Simulation summary

La5As4Sb in No. 139, +0.75% biaxial strain in the (001) plane by PET-OMat-S (machine-learned potential) → ΔE vs. the undeformed cell 1.601 meV per atom, direction-averaged in-plane stress σ_ip (positive for tension) 1.098 GPa
AlSe in Fm-3m, on the lattice of InSe by r2SCAN meta-GGA → DOS near E_F (about ±0.2 eV) 0.527 states/eV per atom, average electron speed at the Fermi level 7.509 10⁵ m/s
Hf2FeCo6 in No. 12, +3% biaxial strain in the (010) plane by WC → DOS near E_F (about ±0.2 eV) 1.353 states/eV per atom, spin polarisation near the Fermi level -52.31 %, largest single-site spin moment (m_max) 2.117 Bohr magnetons
Pb2FeTaO6 in No. 123, -3.6% biaxial strain in the (110) plane by SevenNet-0 (machine-learned potential) (remark: not the ground state) → ΔE vs. the undeformed cell 28.32 meV per atom, direction-averaged in-plane stress σ_ip (positive for tension) -10.18 GPa
Mg2AlTaO6 in No. 146 by DFT (PBEsol) → m_h* (harmonic average over directions) 1.717 m₀, polycrystalline shear modulus in the Voigt-Reuss-Hill approximation 108.2 GPa, Hill-averaged Young's modulus 273.9 GPa, C11 353.0 GPa, C12 133.5 GPa
Ca2GaSe4 in No. 14 by r2SCAN meta-GGA → compression modulus 33 GPa
C6H11NO2 in P-1 by r2SCANh → theoretical direct band gap 6.281 eV
ScTiP2 in No. 123 by RPA@r2SCAN → formation energy -1.33 eV/atom
Mn2Pd4InSn in No. 166, spins alternating (0001) planes by BEEF-vdW → theoretical band gap E_g 0.00 eV
VPt2Se6 in P-3m1, on the lattice of VPt2S6 by r2SCAN+D3(BJ) → average nearest-neighbor distance 2.464 Å, mean distance d_avg of the 3 nearest atoms from the Se site 2.464 Å
La3AuN3 in No. 123 by MACE-MPA-0 (machine-learned potential) → compression modulus 96 GPa
Pd4AuAgSn4 in No. 6 by MACE-MPA-0 (machine-learned potential) → lowest ω_opt(Γ) (< 0 if imaginary) 36.76 cm-1
β-TiCu3 by r2SCAN meta-GGA → theoretical band gap E_g 0.00 eV
ZrTa2W8 in C2/m by SOGGA11 → DOS near E_F (about ±0.4 eV) 0.526 states/eV per atom
Cs2KNiF6 in No. 225 by DFT (PBEsol) → DOS near E_F (about ±0.2 eV) 0.534 states/eV per atom, spin polarisation near the Fermi level 100 %, largest single-site spin moment (m_max) 0.768 Bohr magnetons
Co6PtPd in Fm-3m by r2SCAN meta-GGA → atomic volume 12.2 Å3/atom